Calculations on the point defect Al(i) in rhombohedral ZnIn4P4S (space group R3m, rhombohedral) with r2SCAN, against HSE06's band edges yield a defect's deepest level, from the nearer band edge of 0.48 eV.